First-principles data

Crystal  Space group  System  Theory  Remark  Work function [eV]
ZrRuN2  R-3m  (11-20) surface, 8.3 Å film  DFT-PBE  -  4.0
GaCo  -  thin (110)-oriented layer, about 12 Å thick  DFT (LDA)  -  5.1
WSeTe  -  In_{W} in a sheet, 1 in 12  vdW-DF-cx  doubtful  5.0
MgTiAgTl  -  (110) film, about 10 Å thick, with Pb for the outermost Tl  DFT (r2SCAN)  doubtful  4.0